DFT results

Formula & Symmetry & System & Functional & Remark & Result \\
\hline
ordered Cd0.25Zn0.75Te & Cm & (010) face, 6.5 Å film & HSE06 & - & electron affinity 3.31 eV \\
MnRu4FeGa2 & P4/mmm & Zn substituting for Ga (site 1 of 2), 1 in 8 & SevenNet-l3i5 (machine-learned potential) & - & energy of substitution 0.82 eV \\
PbBrI & Pnma & (001) surface, 10.6 Å film & rMS-RPBEl & - & electron affinity 3.90 eV \\
AlGa4P4As & I-4m2 & - & HSE12 & doubtful & average electron effective mass 0.36 m0 \\
Cr2NbBa3O9 & P-3m1 & neutral barium vacancy (VBa) (site 2 of 2), 30-atom cell & AM05 & - & electronic density of states near the Fermi level (within about 0.4 eV) 0.414 states/eV per atom; spin polarization ratio near the Fermi energy -12.64 %; net μ_spin per cell 0.590 Bohr magnetons; highest spin moment of any atom 2.407 Bohr magnetons \\
NbScAs & P4/nmm & zirconium replacing scandium (ZrSc), 1 in 8 & PET-OMAD-S (machine-learned potential) & - & energy of substitution 0.03 eV \\
Fe2ThGe2 & I4/mmm & (101) face, 7.5 Å film & HSE03 & doubtful: it includes the strain energy of another functional's geometry & surface formation energy 2.13 J m⁻² \\
RhBr3 & - & sheet & PBEsol & - & ionization potential (IP) 6.00 eV \\
AgRb2Cl7 & C2/m & (010) face, 10.3 Å film & HISS & doubtful: it includes the strain energy of another functional's geometry & surface formation energy 0.10 J m⁻² \\
HfPdAs & P-62m & (10-10) surface, 11.5 Å film & HSE06 & - & computed energy band gap 0.00 eV \\
AgPd3Se6 & R3 & bromine replacing selenium (BrSe) (site 1 of 2), 1 in 24 & r2SCAN & doubtful & electronic density of states near the Fermi level (within about 0.4 eV) 0.438 states/eV per atom \\
Sr2IrZn & R3m & La substituting for Sr (site 1 of 2), 1 in 14 & PBEsol & - & energy of substitution -0.37 eV \\
SrWO4 & C2/c & Pt substituting for W, 1 in 4 & AM05+U & doubtful: the moment doesn't fit the electron count, so bands are partly filled on this k-mesh & net μ_spin per cell 1.875 Bohr magnetons; highest spin moment of any atom 0.600 Bohr magnetons \\
Sc3YSb4 & Cmmm & zirconium replacing scandium (ZrSc) (site 1 of 2), 1 in 12 & PBEsol & - & electronic density of states near the Fermi level (within about 0.4 eV) 0.228 states/eV per atom \\
WP2 & Cmc2_1 & (100) face, 4.7 Å film & r2SCAN+SOC & - & workfunction 4.63 eV \\
RhFeSrAs2 & I-4m2 & (100) face, 4.0 Å film & HSE06 & - & workfunction 4.48 eV \\